First-principles data

HSE06+D3(BJ) predicts that C3H12BN [R3m] (remark: doubtful) has an electron effective mass of 0.86 m₀.
r2SCAN gives MgZnPb2P4O16 [C2/m] (on the lattice of MgZnSn2P4O16) an electron effective mass of 0.61 m₀.
rVV10 gives C6H4N2O [P21/c] (at a pressure of 2 GPa) an electron effective mass of 3.31 m₀.
LDA gives Tl3SeO3F3 [R3m] an electron effective mass of 0.31 m₀.
HISS gives C8H9NOS [P-1] (at a pressure of 3 GPa) (remark: doubtful) an electron effective mass of 3.30 m₀.
v2-sregTM gives ZnCoBa2O2S2 [P3m1] an electron effective mass of 2.87 m₀.
LDA+U gives WLi4Cs2O6 [P-3m1] an electron effective mass of 1.07 m₀.
PBEsol gives Sr2Pb3O8 [C2/m] an electron effective mass of 0.35 m₀.
TM gives LiLa2AuO2Te2 [P-4m2] (remark: doubtful) an electron effective mass of 0.29 m₀.
AM05 gives Sr4SbNBr2 [P21/m] an electron effective mass of 0.23 m₀.
LDA predicts that Ti2P2O9 [P21/c] (uniaxial [010] strain of +0.8%) (remark: doubtful) has an electron effective mass of 4.59 m₀.
HISS gives C10H24Cu2N4O8 [P-1] (at a pressure of 0.5 GPa) (remark: not the ground state; doubtful: the k-points may have missed a band edge, or a crossing of bands) an electron effective mass of 7.48 m₀.